rutile TiO<sub>2</sub> codoped with 1 Gd_Ti and 1 F_O per 16 f.u. (most stable configuration found, cell and ions fully relaxed, Cm symmetry) was studied in HSE06 on r2SCAN+rVV10 geometries (remark: not checked against measurements; the rutile cell can't hold a distortion that may lower it; 4f levels left out), where its theoretical bandgap equals 3.49 eV. Mn<sub>i</sub> in Aurivillius-phase SrBi<sub>2</sub>Ta<sub>2</sub>O<sub>9</sub> [Cmc2<sub>1</sub>] was studied in r2SCAN with HSE06 band edges (remark: a lower state may be missing; such peaks were too low in GaN), where its peak emission energy E<sub>em</sub> for electron capture at charge +4 (if radiative) equals 1.11 eV. Within r2SCAN molecular dynamics, the recoil ejection of N from the surface of β-Si3N4(10-10) with 4.5 NH2 and 4.5 NH per nm² (kick along the outward normal to the N atom, which has 3 N-Si bonds to the surface and lies 2.70 Å below the highest atom, 1.32 nm² cell at 0 K, one trajectory after a recoil of 17.59 eV) is found to have a restoring force on the nitrogen atom at t = 3.53 fs of 6.32 eV/Å, a restoring force on the nitrogen atom at t = 7.42 fs of 9.61 eV/Å, a restoring force on the nitrogen atom at t = 11.32 fs of 10.65 eV/Å, a restoring force on the nitrogen atom at t = 17.73 fs of 3.82 eV/Å, a restoring force on the nitrogen atom at t = 26.86 fs of 1.22 eV/Å and a restoring force on the nitrogen atom at t = 37.25 fs of 0.39 eV/Å. Within r2SCAN+rVV10//rev-vdW-DF2, Mo((CH3)3CN)2Cl2 adsorbed on Mo(110) precovered with 2.3 (CH3)3CN per nm² (surface cell area 1.75 nm²) (remark: the same calculation in rev-vdW-DF2 missed its lab check on clean surfaces; it may split as it lands; an adsorbed state may be short-lived) is found to have a ΔΔE_ads vs. clean surface (positive = weaker binding) of 1.98 eV.